Simulation summary

formula	system	theory	remark	result
(110)-oriented WSi2 contact on (111)-oriented silicon, with carbon substituted for silicon at the interface	0.49 × 10¹⁴ atoms per square centimeter	r²SCAN	the contact is strongly strained; an idealized interface; this method failed its lab check	segregation energy (from the interior of Si) -0.86 eV; segregation energy (from the interior of WSi2) -3.02 eV
YPd3 contact on CdTe (110)	-	r2SCAN with HSE06 band edges	this method failed its lab check	electron barrier -0.14 eV; hole barrier 1.39 eV
IrSn2 contact on c-BN (110)	-	r²SCAN	-	interface energy 3.70 J/m²
Ni2Ge contact on c-BN (110)	-	r²SCAN	-	interface energy 3.72 J/m²